Calculated properties

Calculations on amorphous 58.8ZrO₂–17.6Bi₂O₃–23.5TiO₂ (mol%) with r2SCAN+rVV10 (remark: a learned potential made the glass) yield a mass density of 6.17 g cm⁻³. With r2SCAN+rVV10, we obtain for amorphous Sb32Ga28Te40 (remark: a learned potential made the glass) a mass density of 5.626 g cm⁻³, a modulus of elasticity in tension of 31.389 GPa, an average coordination number Z of 3.190, an average distance between bonded atoms of 2.742 Å and a formation energy E_f of -0.130 eV per atom. Calculations on amorphous 65.8ZrO₂–26.8Al₂O₃–7.4Ta₂O₅ (mol%) with r2SCAN+rVV10 (remark: a learned potential made the glass) yield a mass density of 5.092 g cm⁻³, a modulus of elasticity in tension of 142.930 GPa, a mean cation coordination number of 5.649, an average distance between bonded atoms of 2.012 Å and a formation energy E_f of -3.417 eV per atom. With r2SCAN+rVV10, we obtain for amorphous 61.5HfO₂–18.3Al₂O₃–20.1SiO₂ (mol%) (remark: a learned potential made the glass) a mass density of 6.66 g cm⁻³. Calculations on amorphous 84.4SnO₂–15.6Ga₂O₃ (mol%) with r2SCAN+rVV10 (remark: a learned potential made the glass) yield a mass density of 6.312 g cm⁻³, a modulus of elasticity in tension of 131.549 GPa, a mean cation coordination number of 5.620, an average distance between bonded atoms of 2.032 Å and a formation energy E_f of -1.803 eV per atom. Calculations on a-Ge₃₀S₃₉Se₃₁ with r2SCAN+rVV10 (remark: a learned potential made the glass) yield a mass density of 3.270 g cm⁻³, a modulus of elasticity in tension of 13.356 GPa, an average coordination number Z of 2.600, an average distance between bonded atoms of 2.291 Å and a formation energy E_f of -0.225 eV per atom. With r2SCAN+rVV10, we obtain for a-Si₀.₅₈Ca₀.₃₇Al₀.₀₅O₀.₇₃₇N₀.₅₇₉ (remark: a learned potential made the glass) a mass density of 2.87 g cm⁻³. Calculations on a-Si₃₈As₂₉Se₃₃ with r2SCAN+rVV10 (remark: a learned potential made the glass) yield a mass density of 3.579 g cm⁻³, a modulus of elasticity in tension of 28.831 GPa, an average coordination number Z of 3.037, an average distance between bonded atoms of 2.362 Å and a formation energy E_f of -0.137 eV per atom. With r2SCAN+rVV10, we obtain for amorphous 74.9HfO₂–22.6ZrO₂–2.6Ta₂O₅ (mol%) (remark: a learned potential made the glass) a mass density of 8.531 g cm⁻³, a modulus of elasticity in tension of 140.495 GPa, a mean cation coordination number of 6.429, an average distance between bonded atoms of 2.105 Å and a formation energy E_f of -3.675 eV per atom. With r2SCAN+rVV10, we obtain for a-Ge₂₇Te₃₆Se₂₇S₁₀ (remark: a learned potential made the glass) a mass density of 4.640 g cm⁻³, a modulus of elasticity in tension of 18.806 GPa, an average coordination number Z of 2.570, an average distance between bonded atoms of 2.495 Å and a formation energy E_f of -0.087 eV per atom. Calculations on amorphous 71.9SnO₂–24SiO₂–4.2In₂O₃ (mol%) with r2SCAN+rVV10 (remark: a learned potential made the glass) yield a mass density of 5.48 g cm⁻³. With r²SCAN, we obtain for amorphous Ni75P25 (remark: a learned potential made the glass) a mass density of 7.936 g cm⁻³, an average coordination number Z of 11.53, an average distance between bonded atoms of 2.450 Å and a formation energy E_f of -0.360 eV per atom. Calculations on amorphous 52.7La₂O₃–27.5HfO₂–19.8SiO₂ (mol%) with r2SCAN+rVV10 (remark: a learned potential made the glass) yield a mass density of 6.44 g cm⁻³. Calculations on amorphous 71.1SnO₂–11.1Ga₂O₃–17.8SiO₂ (mol%) with r2SCAN+rVV10 (remark: a learned potential made the glass) yield a mass density of 5.609 g cm⁻³, a modulus of elasticity in tension of 114.213 GPa, a mean cation coordination number of 5.324, an average distance between bonded atoms of 1.986 Å and a formation energy E_f of -1.945 eV per atom. With r2SCAN+rVV10, we obtain for amorphous Hf60Ba35Sc5 oxide (remark: a learned potential made the glass) a mass density of 7.38 g cm⁻³. Calculations on amorphous 96.9HfO₂–3.1Nb₂O₅ (mol%) with r2SCAN+rVV10 (remark: a learned potential made the glass) yield a mass density of 9.279 g cm⁻³, a modulus of elasticity in tension of 158.837 GPa, a mean cation coordination number of 6.556, an average distance between bonded atoms of 2.106 Å and a formation energy E_f of -3.677 eV per atom.